Computed values

## lead sulfide PbS (space group Cmcm), at a pressure of 4 GPa
r2SCAN+rVV10 results
remark: doubtful
absorption index k at 589 nm: 0.776

## magnesium gold fluoride MgAu₂F₈ (space group I422)
PBEsol results
strong-absorption edge at α = 10 × 10⁴ cm⁻¹: 4.226 eV
reflectance at 589 nm: 11.55 %
real part of the complex refractive index at 589 nm: 2.027
absorption index k at 589 nm: 0.069
real part of the complex refractive index at 193 nm: 1.206
absorption index k at 193 nm: 0.843

## Si₃Ge₄ (space group C2/m), at a pressure of 1 GPa
PET-OMat-S (machine-learned potential) results
average volume per atom: 21.9 Å^3/atom

## FrK2AgAu2As2 (space group C2/m)
HSE06 results
strong-absorption edge at α = 10 × 10⁴ cm⁻¹: 2.320 eV
reflectance at 589 nm: 28.59 %
real part of the complex refractive index at 589 nm: 3.288
absorption index k at 589 nm: 0.175
real part of the complex refractive index at 193 nm: 1.242
absorption index k at 193 nm: 1.217

## Pb2Sn6Se7S (space group Cm)
optPBE-vdW results
calculated smallest valence-to-conduction band gap at the same k-point: 0.684 eV

## Pd-Cu-Li compound PdCu₂Li₂ (space group R3̄m), lattice parameters set to PdCu₂Zn₂ values
LDA results
density of states within about 0.2 eV of the Fermi energy: 0.260 states/eV per atom

## KYHfTiO₆ (space group F4̄3m), at a pressure of 2 GPa
GW (G0W0 from HSE06) results
calculated smallest valence-to-conduction band gap at the same k-point: 4.339 eV

## lanthanum copper sulfide La₂Cu₂S₅ (space group P4₂/m)
MACE-MPA-0 (machine-learned potential) results
average volume per atom: 22.3 Å^3/atom

## nickel vanadium oxide NiVO₄ (space group P2/c), at a pressure of 1.5 GPa
PBEsol results
average volume per atom: 9.0 Å^3/atom

## CoCuO4 (space group I41md), at 4 GPa
MACE-MPA-0 (machine-learned potential) results
average volume per atom: 9.3 Å^3/atom

## niobium tin platinum telluride NbSn₂PtTe₈ (space group P3m1)
rev-vdW-DF2 results
formation energy per atom: -0.21 eV atom⁻¹

## MnCo2Ge (space group Fm-3m), -1% biaxial strain in the (111) plane
PBEsol results
density of states within about 0.2 eV of the Fermi energy: 0.314 states/eV per atom
average band velocity magnitude at E_F: 5.083 10⁵ m/s
electron spin polarization in an energy window around E_F: 97.46 %
largest local magnetic moment (spin contribution): 2.964 μB
strain energy: 3.351 meV atom⁻¹
mean in-plane stress (negative in compression): -4.854 GPa
experiment: unstrained MnCo2Ge (Fm-3m): ordered moment = 3.61 μB (for Mn, spin moment, neutron scattering)

## dolomite-type MgCdC2O6 (space group R-3), -4.5% uniaxial strain along [11-20]
MACE-MPA-0 (machine-learned potential) results
strain energy: 10.39 meV atom⁻¹
σ (uniaxial, tension positive): -6.826 GPa

## ZrMo₂SiC₄ (space group P3m1), +1% biaxial strain in (112̄0), no Poisson relaxation
r²SCAN results
density of states within about 0.2 eV of the Fermi energy: 0.332 states/eV per atom
strain energy: 3.331 meV atom⁻¹
mean in-plane stress (negative in compression): 4.141 GPa

## Mn₂FeRh₂CoAl₂ (space group P4̄m2)
PET-OMat-S (machine-learned potential) results
formation energy per atom: -0.45 eV atom⁻¹

## Mo-Ir-Au compound MoIrAu (space group P2₁/m), lattice parameters set to MoIrNi values
r²SCAN results
θ_D from elastic constants: 417.8 K